DFT results

We ran r2SCAN+U on Pt2TiO6 [P21212, #18] and found that its fraction of the positive contribution to thermal expansion canceled by modes with negative Grüneisen parameters at 300 K (r2SCAN+U) is 0.00 % and its fully quasiharmonic direction-averaged coefficient of linear thermal expansion at 300 K (r²SCAN+U) is 5.1 ×10⁻⁶ K⁻¹.